DFT results

- monoclinic CuZr (Cm), (001) in-plane biaxial strain of +1.5%, no out-of-plane cell relaxation: MACE-MPA-0 (machine-learned potential) elastic strain energy 5.070 meV atom⁻¹, mean biaxial stress (tension positive) 2.950 GPa
- hexagonal Hf4AlN3 (P6_3/mmc): PET-OMAD-S (machine-learned potential) B_0 186 GPa
- GeInSbTe4, atomically thin sheet, keeping the GeBiSbTe4 lattice: PBE (remark: doubtful) work function φ 4.37 eV
- trigonal Hg2Zn2S3Se (P3m1): PET-OMAD-S (machine-learned potential) modulus of rigidity (Hill average) 20.99 GPa, Hill-averaged Young's modulus 56.51 GPa, stiffness matrix element C11 82.78 GPa, stiffness matrix element C12 45.85 GPa, stiffness matrix element C13 45.26 GPa, stiffness matrix element C33 120.0 GPa